{"formula": "Er6PdCl10", "sg": "P-1, #2", "xc": "r2SCAN+rVV10", "density [g/cm³]": 5.43}